DFT results

reaction Rh(acac)(cod)* → Rh(acac)* + cod* on Rh(211) precovered with 7.9 O per nm², 1.78 nm² cell, acac: acetylacetonate, cod: 1,5-cyclooctadiene | harmonic transition-state theory on optB88-vdW//rev-vdW-DF2 (remark: the same calculation in rev-vdW-DF2 missed its lab check on clean surfaces' barriers; the surface itself rearranges; any barrier to entering the layer is left out; DFT didn't follow the whole path; may be too fast, as any rise to the separated fragments isn't counted) | log10 γ (reaction probability per gas-phase collision with the surface, no blocking by the layer, 300 °C) -0.1
reaction HI* → H* + I* on Ru(0001) precovered with 1.9 (Cp) per nm², in-plane cell area 1.59 nm² | harmonic transition-state theory on rev-vdW-DF2 (remark: this method missed its lab check on clean surfaces' barriers; any barrier to entering the layer is left out) | log10 γ (reaction probability per gas-phase collision with the surface, no blocking by the layer, 300 °C) 0.0
(CH3)3CNH2* dissociation to CH3C(CH2)(CH3)NH2* and H* on the PhEt-covered Mo(110) surface (1.7 PhEt/nm²), 1.75 nm² cell, PhEt: ethylbenzene | harmonic transition-state theory on RPBE//rev-vdW-DF2 (remark: the layer rearranges into a higher form than its reference, and a lower one may exist; the search may have missed a lower arrangement of the layer; any barrier to entering the layer is left out; may be too fast, as any rise to the separated fragments isn't counted) | log10 γ (reaction probability per gas-phase collision with the surface, no blocking by the layer, 300 °C) -16.9
reaction Ir(MeCp)(cod)* → Ir(cyclo[CCH2CH2CHCHCH2CH2CH])(MeCp)* + H* on Ir(111) precovered with 5.6 CO per nm², 1.61 nm² cell, cod: 1,5-cyclooctadiene | harmonic transition-state theory on RPBE//rev-vdW-DF2 (remark: any barrier to entering the layer is left out; may be too fast, as any rise to the separated fragments isn't counted) | log10 γ (reaction probability per gas-phase collision with the surface, no blocking by the layer, 300 °C) -25.5